Calculated properties

compound	space group	system	method	surface energy [J/m2]
Co3HfMnSc(11-23) surface	R3m, rhombohedral	-	r2SCAN+rVV10	2.5
As2NbV(011) surface	P2_1/m, monoclinic	-	r2SCAN	1.4
Li3Be2(PO4)F4	P-4	(101) surface	r2SCAN	0.7
HfMn4Nb(10-12) surface	P6_3mc, hexagonal	-	PBEsol	3.2